First-principles data

Pnma MoO3(100) on I4/mmm Ba2ZrO4(001) by r2SCAN+rVV10 with HSE06 band edges -> hole barrier from the film into the substrate -1.67 eV, electron barrier from the substrate into the film -3.08 eV
lanthanum oxytelluride (101) [I4/mmm] grown on strontium yttrium oxide (100) [Pnma] by r2SCAN+rVV10 with HSE06 band edges -> hole barrier from the film into the substrate 2.17 eV, electron barrier from the substrate into the film -0.511 eV
magnesium sulfide (100) [Fm-3m] grown on Ag2BaS2(0001) [P-3m1] by r2SCAN+rVV10 with HSE06 band edges -> hole barrier from the film into the substrate -0.703 eV, electron barrier from the substrate into the film 1.14 eV
hafnium oxide (110) [Fm-3m] grown on lead selenide (110) [Fm-3m], coincidence cell 2 by r2SCAN+rVV10 with HSE06 band edges -> hole barrier from the film into the substrate -2.81 eV, electron barrier from the substrate into the film 2.31 eV
zinc telluride (110) [F-43m] grown on Gd3GaO6(110) [Cmc21] by r2SCAN+rVV10 with HSE06 band edges (remark: 4f levels left out) -> hole barrier from the film into the substrate 2.27 eV, electron barrier from the substrate into the film -1.02 eV
Pmc21 ScAlN2(010) [wurtzite (10-10)] on R-3c CaCO3(10-14), fit 2 by r2SCAN+rVV10 with HSE06 band edges -> hole barrier from the film into the substrate 1.85 eV, electron barrier from the substrate into the film -1.07 eV
barium orthostannate (001) [I4/mmm] grown on indium phosphide (100) [F-43m] by r2SCAN+rVV10 with HSE06 band edges -> hole barrier from the film into the substrate -1.94 eV, electron barrier from the substrate into the film 1.10 eV
gallium arsenide (110) [F-43m] grown on cadmium fluoride (110) [Fm-3m] by r2SCAN+rVV10 with HSE06 band edges -> hole barrier from the film into the substrate 4.85 eV, electron barrier from the substrate into the film 0.927 eV